{"compound": "a 5-layer stack of MoS2 in AbA BcB CbC AcA CaC stacking", "system": "sites lettered from the bottom, anions in capitals", "method": "HSE06 on r²SCAN+rVV10 geometries", "remark": "not checked against measurements", "V_2 − V_1 (mean electrostatic potential at each layer's atoms, layers numbered from the bottom) [mV]": -43.8, "V_3 − V_2 (mean electrostatic potential at each layer's atoms, layers numbered from the bottom) [mV]": 0.2, "V_4 − V_3 (mean electrostatic potential at each layer's atoms, layers numbered from the bottom) [mV]": 51.0, "V_5 − V_4 (mean electrostatic potential at each layer's atoms, layers numbered from the bottom) [mV]": -6.7}
{"compound": "5-layer stack of BN in Ab Ca Ac Ca Ac stacking", "system": "sites labeled bottom to top, uppercase for anions and lowercase for cations", "method": "rev-vdW-DF2", "remark": "not checked against measurements", "V_2 − V_1 (mean electrostatic potential at each layer's atoms, layers numbered from the bottom) [mV]": -105.1, "V_3 − V_2 (mean electrostatic potential at each layer's atoms, layers numbered from the bottom) [mV]": -0.7, "V_4 − V_3 (mean electrostatic potential at each layer's atoms, layers numbered from the bottom) [mV]": -1.5, "V_5 − V_4 (mean electrostatic potential at each layer's atoms, layers numbered from the bottom) [mV]": -28.7}
{"compound": "5L WS2 (AbA/CaC/AbA/CaC/AbA stacking)", "system": "sites labeled bottom to top, uppercase for anions and lowercase for cations", "method": "DFT (LDA)", "remark": "not checked against measurements", "V_2 − V_1 (mean electrostatic potential at each layer's atoms, layers numbered from the bottom) [mV]": 90.4, "V_3 − V_2 (mean electrostatic potential at each layer's atoms, layers numbered from the bottom) [mV]": -76.8, "V_4 − V_3 (mean electrostatic potential at each layer's atoms, layers numbered from the bottom) [mV]": 76.8, "V_5 − V_4 (mean electrostatic potential at each layer's atoms, layers numbered from the bottom) [mV]": -90.4}
{"compound": "AbA-BcB-CaC-BcB stacked 4L WSe2", "system": "sites labeled bottom to top, uppercase for anions and lowercase for cations", "method": "r²SCAN+rVV10", "remark": "not checked against measurements", "V_2 − V_1 (mean electrostatic potential at each layer's atoms, layers numbered from the bottom) [mV]": -39.9, "Δne transferred upwards from layer 1 to layer 2 [×10¹² cm⁻²]": 1.33, "V_3 − V_2 (mean electrostatic potential at each layer's atoms, layers numbered from the bottom) [mV]": -47.0, "Δne transferred upwards from layer 2 to layer 3 [×10¹² cm⁻²]": 1.44, "V_4 − V_3 (mean electrostatic potential at each layer's atoms, layers numbered from the bottom) [mV]": 38.7, "Δne transferred upwards from layer 3 to layer 4 [×10¹² cm⁻²]": -1.35}